DFT results

Cr in the Σ5 (001) twist grain boundary of FCC Rh (one segregated atom for every 0.72 nm² of boundary) was studied in DFT (r2SCAN) (remark: not checked against measurements), where its segregation energy to the free surface, referenced to a substitutional solute in bulk Rh, most favourable site on either fracture surface (negative favours segregation) equals -0.22 eV.